| Formula | Case | Functional | Remark | Sm incorporation energy from bixbyite Sm2O3 with monoclinic HfO2 formed [eV per Sm] |
|---|---|---|---|---|
| freestanding Hf0.5Zr0.5O2 membrane with (100) faces and 6 cation layers, derived from the polar oIII polymorph (Pca2_1) | P along the c axis, layer-ordered Hf/Zr with one cation species per plane, (1×2) in-plane cell, bare surfaces, 2 Sm on Hf sites and 1 O vacancy per 51 Å², dopants at the film centre | one-shot HSE06 on r²SCAN+rVV10 orbitals and geometries | not checked against measurements; the doped film is only metastable; includes a rearrangement of a face | 0.687 |